tetragonal Zr3Bi(110) surface [I-4] was studied in DFT-r2SCAN, where its surface energy per unit area equals 1.2 J/m².
Within DFT-r2SCAN, tetragonal ordered Mg0.75Zn0.25Te(001) surface [I-42m] is found to have a surface energy per unit area of 0.5 J/m².
Within DFT-r2SCAN, zinc-blende gallium antimonide(311) surface is found to have a surface energy per unit area of 0.6 J/m².
Within r2SCAN+rVV10, the (111) surface of Ga4AsP3 [Amm2] is found to have a surface energy per unit area of 1.2 J/m².
Within r2SCAN+rVV10, trigonal Ti2Nb3Mo4(01-11) surface [P-3m1] is found to have a surface energy per unit area of 3.0 J/m².
Within DFT-r2SCAN, the (061) surface of Sr3Zn2 [Cmmm] (remark: perhaps lowered by a distortion) is found to have a surface energy per unit area of 0.5 J/m².
orthorhombic HfCuSi(101) surface [Pnma] was studied in DFT-r2SCAN, where its surface energy per unit area equals 2.1 J/m².
Within DFT-r2SCAN, monoclinic Ti5TaC6(131) surface [C2/m] is found to have a surface energy per unit area of 1.7 J/m².
Within DFT-r2SCAN, tetragonal SmCuIn2(114) surface [I4/mmm] is found to have a surface energy per unit area of 1.1 J/m².
Within r2SCAN+rVV10, tetragonal YAgTe2(001) surface [P-421m] is found to have a surface energy per unit area of 0.5 J/m².
tetragonal ZnAl2Si(111) surface [P4/mmm] was studied in r2SCAN+rVV10, where its surface energy per unit area equals 0.8 J/m².
Within r2SCAN+rVV10, orthorhombic Ca5Al2Sb6(120) surface [Pbam] is found to have a surface energy per unit area of 0.8 J/m².
monoclinic Zn2Si2SbAs3(001) surface [C2] was studied in r2SCAN+rVV10, where its surface energy per unit area equals 0.8 J/m².
Within DFT-PBEsol, the (211) surface of La3MgN [Pm-3m] is found to have a surface energy per unit area of 1.0 J/m².
Within r2SCAN+rVV10, hexagonal calcium hydroxychloride(10-10) surface [P63mc] is found to have a surface energy per unit area of 0.6 J/m².
Within DFT-r2SCAN, orthorhombic Ba4SbCl5(011) surface [Immm] (remark: may be polar) is found to have a surface energy per unit area of 0.3 J/m².
Within r2SCAN+rVV10, orthorhombic Ag2SnTeSe2(110) surface [Cmc21] is found to have a surface energy per unit area of 0.4 J/m².
The (110) surface of MgCd3Te4 [P-43m] was studied in r2SCAN+rVV10, where its surface energy per unit area equals 0.4 J/m².
Within r2SCAN+rVV10, tetragonal CuInSiTe4(101) surface [I-4] is found to have a surface energy per unit area of 0.5 J/m².
tetragonal MgCdSn2As4(101) surface [I-4] was studied in r2SCAN+rVV10, where its surface energy per unit area equals 0.8 J/m².
Within r2SCAN+rVV10, the (20-1) surface of In2HfS3 [P21/m] is found to have a surface energy per unit area of 0.3 J/m².
Within r2SCAN+rVV10, rhombohedral MgSb2Te4(0001) surface [R-3m] is found to have a surface energy per unit area of 0.2 J/m².
Within r2SCAN+rVV10, orthorhombic Sr2Pt2Cd(112) surface [Immm] is found to have a surface energy per unit area of 0.9 J/m².
Within DFT-r2SCAN, monoclinic Ag2MgSiTeSe3(010) surface [Cm] is found to have a surface energy per unit area of 0.4 J/m².
Within DFT-r2SCAN, tetragonal Li2ZnSnTe4(101) surface [I-42m] is found to have a surface energy per unit area of 0.3 J/m².
Within r2SCAN+rVV10, trigonal potassium sulfite(01-11) surface [P-3m1] is found to have a surface energy per unit area of 0.4 J/m².
Within DFT-r2SCAN, the (010) surface of Ti3NbC [C2/m] is found to have a surface energy per unit area of 2.0 J/m².
tetragonal Ta3P(120) surface [P42/n] was studied in DFT-r2SCAN, where its surface energy per unit area equals 2.6 J/m².
rhombohedral La2(CN2)3(10-11) surface [R-3c] was studied in DFT-r2SCAN, where its surface energy per unit area equals 0.6 J/m².
Within r2SCAN+rVV10, orthorhombic Hf2ZnN(021) surface [Cmcm] is found to have a surface energy per unit area of 2.4 J/m².
Within DFT-PBEsol, the (331) surface of CaCu4In [F-43m] is found to have a surface energy per unit area of 1.4 J/m².
Within DFT-r2SCAN, trigonal Zr5Te6(11-21) surface [P-3m1] is found to have a surface energy per unit area of 0.7 J/m².